Simulation summary

CdGeN2 (space group P3m1), under +1% of biaxial strain in the (0001) plane (on the ordered crystal's own axes); PBE; a 3.360 Å; c 5.815 Å